Task: estimate the r²SCAN result for Sc4Ru2CuSn [R-3m].
Answer: shear modulus 38.0 GPa, Young's modulus 103 GPa, Poisson ratio 0.36, density 6.57 g/cm³, hydrostatic bulk modulus 120 GPa and universal anisotropy index 0.77

Task: estimate the r²SCAN result for ordered NiGe0.5Si0.5 [Pmc21, #26].
Answer: shear modulus 80.6 GPa, Young's modulus 208 GPa, Poisson ratio 0.29, density 7.19 g/cm³, hydrostatic bulk modulus 163 GPa and universal anisotropy index 1.5